When cleavage of Si₃H₈* into SiH₃SiH₂SiH₂* and H* on CsCl-structured RuSi(110) with Ru/Si termination and 12.3 preadsorbed O per nm² (supercell area of 0.97 nm²) is calculated with harmonic transition-state theory on rev-vdW-DF2 (remark: this method missed its lab check on clean surfaces' barriers; the surface itself rearranges; the layer rearranges into a lower form than its reference; an adsorbed state may be short-lived; it may split as it lands; the layer has a lower arrangement that the search missed; counts from the reactant's rearranged layer; the search may have missed a lower arrangement of the layer; may include a further rebuilding of the surface), the log10 of the forward rate constant in s⁻¹ at 200 °C is 4.2, the log10 of the forward rate constant in s⁻¹ at 300 °C is 5.4 and the log10 of the forward rate constant in s⁻¹ at 400 °C is 6.3.
We ran harmonic transition-state theory on RPBE//rev-vdW-DF2 on the reaction RhF6* + Al* → RhF5* + AlF* on Rh(111) precovered with 11.9 Al per nm² (1.01 nm² cell) (remark: it may split as it lands; the surface itself rearranges; the layer rearranges into a higher form than its reference, and a lower one may exist; the search may have missed a lower arrangement of the layer; the saddle is mainly another motion than the bond's breaking; may be too fast, as any rise to the separated fragments isn't counted; further bonds break past the saddle) and found that its base-10 logarithm of the per-site forward rate constant in s⁻¹ at 200 °C and unit coverages is 9.3, its base-10 logarithm of the per-site forward rate constant in s⁻¹ at 300 °C and unit coverages is 9.8 and its base-10 logarithm of the per-site forward rate constant in s⁻¹ at 400 °C and unit coverages is 10.2.
We ran harmonic transition-state theory on r2SCAN+rVV10//rev-vdW-DF2 on Al(C₂H₅)₂Cl* → Al(C₂H₅)Cl* + C₂H₅* on the Al/Cu-terminated η2-CuAl(001) surface, indexed with b < c < a (remark: the same calculation in rev-vdW-DF2 missed its lab check on barriers; no saddle was found on the path) and found that its log10 of the forward rate constant in s⁻¹ at 200 °C is 10.8, its log10 of the forward rate constant in s⁻¹ at 300 °C is 11.4, its log10 of the forward rate constant in s⁻¹ at 400 °C is 11.8, its log10 of the backward rate constant in site⁻¹ s⁻¹ at 300 °C and unit coverages is 10.9 and its common logarithm of the reaction probability per molecule striking the surface from the gas at 300 °C is 0.0.
We ran harmonic transition-state theory on rev-vdW-DF2 on the reaction Al(C2H5)* → Al* + C2H5* on Al/Cu-terminated θ-CuAl2(101) (remark: this method missed its lab check on barriers) and found that its log10 of the forward rate constant in s⁻¹ at 200 °C is 4.4, its log10 of the forward rate constant in s⁻¹ at 300 °C is 5.7, its log10 of the forward rate constant in s⁻¹ at 400 °C is 6.7 and its log10 of the backward rate constant in site⁻¹ s⁻¹ at 300 °C and unit coverages is 6.6.
When HI decomposition (HI* → H* + I*) over Cl-modified Ir(111) with 7.8 Cl adatoms per nm² (supercell area of 1.03 nm²) is calculated with harmonic transition-state theory on optB88-vdW//rev-vdW-DF2 (remark: the same calculation in rev-vdW-DF2 missed its lab check on clean surfaces' barriers; the layer rearranges into a higher form than its reference, and a lower one may exist; the search may have missed a lower arrangement of the layer), the log10 of the forward rate constant in s⁻¹ at 200 °C is 10.9, the log10 of the forward rate constant in s⁻¹ at 300 °C is 11.2, the log10 of the forward rate constant in s⁻¹ at 400 °C is 11.5 and the log10 of the backward rate constant in site⁻¹ s⁻¹ at 300 °C and unit coverages is 5.1.
When the reaction Al(CH3)2Cl* → Al(CH3)Cl* + CH3* on Al-terminated Ni2Al3(10-11) is calculated with harmonic transition-state theory on RPBE//rev-vdW-DF2, the log10 of the forward rate constant in s⁻¹ at 200 °C is 10.1, the log10 of the forward rate constant in s⁻¹ at 300 °C is 10.6, the log10 of the forward rate constant in s⁻¹ at 400 °C is 10.9, the log10 of the backward rate constant in site⁻¹ s⁻¹ at 300 °C and unit coverages is 6.5 and the common logarithm of the reaction probability per molecule striking the surface from the gas at 300 °C is -0.2.
We ran harmonic transition-state theory on RPBE//rev-vdW-DF2 on the reaction AlH₃(N(CH₃)₃)* → AlH₃* + N(CH₃)₃* on Ru(0001) precovered with 11.8 F per nm² (supercell area of 1.02 nm²) (remark: an adsorbed state may be short-lived; it may split as it lands; only an estimate, as no saddle converged; may be too fast, as any rise to the separated fragments isn't counted) and found that its log10 of the forward rate constant in s⁻¹ at 200 °C is -6.8, its log10 of the forward rate constant in s⁻¹ at 300 °C is -3.1 and its log10 of the forward rate constant in s⁻¹ at 400 °C is -0.5.
When the reaction Ni(cyclo[CCHCHCHCH])(NO)* → Ni(NO)* + cyclo[CCHCHCHCH]* on Ni/Si-terminated NiSi(010) (axes b < a < c) is calculated with harmonic transition-state theory on RPBE//rev-vdW-DF2 (remark: an adsorbate's ring lies on the surface, and has nearly left its metal), the log10 of the forward rate constant in s⁻¹ at 200 °C is 11.8, the log10 of the forward rate constant in s⁻¹ at 300 °C is 12.0 and the log10 of the forward rate constant in s⁻¹ at 400 °C is 12.0.
We ran harmonic transition-state theory on r2SCAN+rVV10//rev-vdW-DF2 on the step in which adsorbed NH₃ and adsorbed I react to give adsorbed NH₂ and adsorbed HI on Mo(111) (remark: the same calculation in rev-vdW-DF2 missed its lab check on barriers; the barrier may be too low, as DFT didn't follow the whole path; the saddle is mainly another motion than the bond's breaking) and found that its base-10 logarithm of the per-site forward rate constant in s⁻¹ at 200 °C and unit coverages is -12.8, its base-10 logarithm of the per-site forward rate constant in s⁻¹ at 300 °C and unit coverages is -8.2, its base-10 logarithm of the per-site forward rate constant in s⁻¹ at 400 °C and unit coverages is -5.0 and its log10 of the backward rate constant in site⁻¹ s⁻¹ at 300 °C and unit coverages is 7.4.
We ran harmonic transition-state theory on r2SCAN+rVV10//rev-vdW-DF2 on the decomposition of surface-bound IrF₆ to surface-bound IrF₅ and F on Si-terminated IrSi(011) (b < a < c) bearing an I precoverage of 7.6 per nm² (supercell area of 1.57 nm²) (remark: the same calculation in rev-vdW-DF2 missed its lab check on clean surfaces' barriers; the layer rearranges into a higher form than its reference, and a lower one may exist; may be too fast, as any rise to the separated fragments isn't counted) and found that its log10 of the forward rate constant in s⁻¹ at 200 °C is 10.2, its log10 of the forward rate constant in s⁻¹ at 300 °C is 10.6 and its log10 of the forward rate constant in s⁻¹ at 400 °C is 10.9.
We ran harmonic transition-state theory on optB88-vdW//rev-vdW-DF2 on the cleavage of Si(CH₃)₂(N(C(CH₃)(NCH₃))(CH₃))* into N,N'-dimethylacetamidinate (Me-amd*) and Si(CH₃)₂* on Co(0001) (Me-amd: N,N'-dimethylacetamidinate) (remark: the same calculation in rev-vdW-DF2 missed its lab check on barriers) and found that its log10 of the forward rate constant in s⁻¹ at 200 °C is 10.0, its log10 of the forward rate constant in s⁻¹ at 300 °C is 10.5, its log10 of the forward rate constant in s⁻¹ at 400 °C is 10.9 and its log10 of the backward rate constant in site⁻¹ s⁻¹ at 300 °C and unit coverages is 9.3.
We ran harmonic transition-state theory on rev-vdW-DF2 on the reaction NiCp(NO)* → Ni(cyclo[CCHCHCHCH])(NO)* + H* on Al/Ni-terminated NiAl(110) precovered with 2.1 CH3CH(CH2)CH3 per nm² (0.94 nm² cell) (remark: this method missed its lab check on clean surfaces' barriers; may be too fast, as any rise to the separated fragments isn't counted) and found that its log10 of the forward rate constant in s⁻¹ at 200 °C is -3.4, its log10 of the forward rate constant in s⁻¹ at 300 °C is -0.5, its log10 of the forward rate constant in s⁻¹ at 400 °C is 1.5 and its log10 γ (reaction probability per gas-phase collision with the surface, no blocking by the layer, 300 °C) is 0.0.